- bare Mo(110) versus amorphous SiO2 with 4.1 OH per nm², initial uptake of tetrakis(dimethylamido)molybdenum after the inhibitor acetylacetone (enol) (100 Pa; a full layer wherever it stays), precursor at 10 Pa: transition-state theory on optB88-vdW//r2SCAN+rVV10 (no better than guessing on published processes) (remark: r2SCAN+rVV10 missed its lab check on sticking probabilities; first steps on ideal surfaces, not a film's selectivity; one patch of a glass that a learned potential made; the slab has a lower form; this approach missed its lab check on selectivity; uptake on Mo(110) may be too high; uptake on SiO2 may be too high) log10[uptake rate on Mo(110) / uptake rate on SiO₂] at 150 °C -24.9, log10[uptake rate on Mo(110) / uptake rate on SiO₂] at 250 °C -21.9, log10[uptake rate on Mo(110) / uptake rate on SiO₂] at 350 °C -19.9